## orthorhombic Cs₃FeI₅ in Pma2, no. 28
r2SCAN+U+rVV10 results
remark: the magnetic order is undecided
max. atomic moment: 3.58 Bohr magnetons
magnetization: 0.06 T
ferromagnetic stabilization energy relative to the lowest competing magnetic order: -8 meV per magnetic atom

## orthorhombic La₂CoTiS₅ in Pnma, no. 62
r2SCAN+rVV10 results
max. atomic moment: 1.76 Bohr magnetons
magnetization: 0.00 T

## ErMnO3 in Pnma
r2SCAN+U results
remark: 4f moments left out
max. atomic moment: 3.34 Bohr magnetons
magnetization: 0.84 T
ferromagnetic stabilization energy relative to the lowest competing magnetic order: 4 meV per magnetic atom

## triclinic CaAgCoF₆ in P-1, no. 2
r2SCAN+U results
max. atomic moment: 3.08 Bohr magnetons
magnetization: 0.00 T
Fermi-level spin polarization magnitude: 100 %
ferromagnetic stabilization energy relative to the lowest competing magnetic order: -31 meV per magnetic atom

## MnMoN in Pmn21
r2SCAN results
max. atomic moment: 3.11 Bohr magnetons
magnetization: 0.00 T
Fermi-level spin polarization magnitude: 0.00 %
ferromagnetic stabilization energy relative to the lowest competing magnetic order: -29 meV per magnetic atom

## orthorhombic Al₂TiS₄ in Cmcm, no. 63
r2SCAN+rVV10 results
remark: the magnetic order is undecided
max. atomic moment: 0.75 Bohr magnetons
magnetization: 0.00 T
Fermi-level spin polarization magnitude: 0.00 %
ferromagnetic stabilization energy relative to the lowest competing magnetic order: -3 meV per magnetic atom

## NaCuNi3O8 in P63/mmc
r2SCAN+U results
max. atomic moment: 1.01 Bohr magnetons
magnetization: 0.00 T
ferromagnetic stabilization energy relative to the lowest competing magnetic order: -34 meV per magnetic atom

## tetragonal Li₉ZnFe₁₀Se₁₂S₈ in I-4, no. 82
r2SCAN+U+rVV10 results
max. atomic moment: 3.70 Bohr magnetons
magnetization: 0.01 T
ferromagnetic stabilization energy relative to the lowest competing magnetic order: -277 meV per magnetic atom

## K2Fe5Ge6O19(OH)3 in P3
r2SCAN+U results
remark: the magnetic order is undecided
max. atomic moment: 4.05 Bohr magnetons
magnetization: 0.15 T
ferromagnetic stabilization energy relative to the lowest competing magnetic order: -130 meV per magnetic atom

## orthorhombic TaFeSi in Pnma, no. 62
r2SCAN results
max. atomic moment: 2.17 Bohr magnetons
magnetization: 0.00 T
Fermi-level spin polarization magnitude: 0.00 %
ferromagnetic stabilization energy relative to the lowest competing magnetic order: -81 meV per magnetic atom

## tetragonal Mn₃InAl₅ in P4/nmm, no. 129
r2SCAN results
max. atomic moment: 3.26 Bohr magnetons
ferromagnetic stabilization energy relative to the lowest competing magnetic order: -28 meV per magnetic atom

## orthorhombic CuFeTeO₅F in Pna2₁, no. 33
r2SCAN+U results
max. atomic moment: 3.97 Bohr magnetons
magnetization: 0.00 T
ferromagnetic stabilization energy relative to the lowest competing magnetic order: -37 meV per magnetic atom

## tetragonal NiPd₂Cu in P4/mmm, no. 123
PBEsol results
max. atomic moment: 0.65 Bohr magnetons
magnetization: 0.22 T
Fermi-level spin polarization magnitude: 27 %
ferromagnetic stabilization energy relative to the lowest competing magnetic order: 18 meV per magnetic atom

## Mg3RuO6 in R-3
r2SCAN results
max. atomic moment: 1.25 Bohr magnetons
magnetization: 0.22 T
Fermi-level spin polarization magnitude: 100 %
ferromagnetic stabilization energy relative to the lowest competing magnetic order: 43 meV per magnetic atom

## YNi2Au3 in P-3m1
r2SCAN results
remark: the magnetic order is undecided
max. atomic moment: 0.29 Bohr magnetons
magnetization: 0.00 T
Fermi-level spin polarization magnitude: 0.00 %
ferromagnetic stabilization energy relative to the lowest competing magnetic order: -1 meV per magnetic atom

## orthorhombic FeBSe₃ in Pmn2₁, no. 31
r2SCAN+rVV10 results
max. atomic moment: 2.80 Bohr magnetons
magnetization: 0.00 T
ferromagnetic stabilization energy relative to the lowest competing magnetic order: -173 meV per magnetic atom

## orthorhombic Ti₂RuO₅ in Pmmm, no. 47
r2SCAN+U results
remark: the magnetic order is undecided
max. atomic moment: 1.00 Bohr magnetons
magnetization: 0.15 T
Fermi-level spin polarization magnitude: 68 %
ferromagnetic stabilization energy relative to the lowest competing magnetic order: 2 meV per magnetic atom

## monoclinic SnIr₂O₇ in P2₁/c, no. 14
HSE06+D3 results
max. atomic moment: 0.62 Bohr magnetons
magnetization: 0.00 T
ferromagnetic stabilization energy relative to the lowest competing magnetic order: -119 meV per magnetic atom

## tetragonal Mn₂Ti₃N₅ in I4/mmm, no. 139
r2SCAN results
max. atomic moment: 3.48 Bohr magnetons
magnetization: 0.00 T
Fermi-level spin polarization magnitude: 0.00 %
ferromagnetic stabilization energy relative to the lowest competing magnetic order: -127 meV per magnetic atom

## trigonal BePtSe₃ in P3m1, no. 156
r2SCAN+rVV10 results
remark: the magnetic order is undecided
max. atomic moment: 0.13 Bohr magnetons
magnetization: 0.01 T
Fermi-level spin polarization magnitude: 30 %

## ErFe4Si2 in Pnnm
r2SCAN results
remark: 4f moments left out; the magnetic order is undecided
max. atomic moment: 2.54 Bohr magnetons
magnetization: 1.08 T
Fermi-level spin polarization magnitude: 32 %
ferromagnetic stabilization energy relative to the lowest competing magnetic order: 2 meV per magnetic atom

## tetragonal Mn₂FeZn in P4/mmm, no. 123
r2SCAN results
max. atomic moment: 3.64 Bohr magnetons
magnetization: 2.12 T
Fermi-level spin polarization magnitude: 49 %
ferromagnetic stabilization energy relative to the lowest competing magnetic order: 12 meV per magnetic atom

## Fe4CoAl4Si in Pm
r2SCAN results
max. atomic moment: 2.01 Bohr magnetons
magnetization: 0.07 T
Fermi-level spin polarization magnitude: 22 %

## tetragonal Sr₂FeAuS₄ in P4₂/mmc, no. 131
r2SCAN results
max. atomic moment: 3.49 Bohr magnetons
magnetization: 0.00 T
ferromagnetic stabilization energy relative to the lowest competing magnetic order: -377 meV per magnetic atom